First-principles data

We ran MACE-MPA-0 (machine-learned potential) on orthorhombic Ga3PNSb (Imm2) (remark: doubtful: it relaxed to a cell whose proportions differ from the given one's by over 8%) and found that its formation energy is -0.12 eV atom⁻¹. When tetragonal Hf4Sn2SiGeO16 (P-4m2) (under uniaxial strain of +0.8% in the [110] direction) is calculated with r2SCAN, the calculated direct band gap is 3.968 eV.